{"formula": "CsYbI3", "sg": "Pnma", "case": "(001) surface, 12.5 Å film", "xc": "BEEF-vdW", "remark": "doubtful: it includes the strain energy of another functional's geometry", "surface energy [J/m²]": 0.22}